Computed values

HSE06 gives Zn on C's site in C in Fd-3m (charge -1, spin 1/2, about C3v symmetry, nucleus: C with 3 C at 1.49 to 1.51 Å and 1 Zn at 1.78 Å, 2.93 Å from the atom with the most spin, mean of 3 alike) a carbon-13 contact hyperfine coupling of 6.11 MHz, a ¹³C anisotropic hyperfine parameter b (A∥ = a + 2b) of 6.25 MHz, an integrated spin magnetization in the atom's Voronoi volume of 0.047 electrons, a l = 0 projected spin population in the atom's PAW sphere of 0.002 electrons and a p-projected spin magnetization within the atom's PAW sphere of 0.031 electrons.

HSE06 predicts that a Ru interstitial in 4H-CSi (4H polytype, charge -1, spin 1/2, about C1 symmetry, nucleus: C with 3 Si at 1.76 to 1.95 Å and 1 Ru at 2.00 Å, 2.0 Å from the atom with the most spin) has a carbon-13 contact hyperfine coupling of 33.3 MHz, a ¹³C anisotropic hyperfine parameter b (A∥ = a + 2b) of 27.6 MHz, an integrated spin magnetization in the atom's Voronoi volume of 0.296 electrons, a l = 0 projected spin population in the atom's PAW sphere of 0.010 electrons and a p-projected spin magnetization within the atom's PAW sphere of 0.151 electrons.